Computed values

Fe3Sn (110) (Fm-3m, cubic), t_film = 4.2 Å; RPBE (remark: doubtful: it includes the strain energy of another functional's geometry); surface energy 1.45 J/m²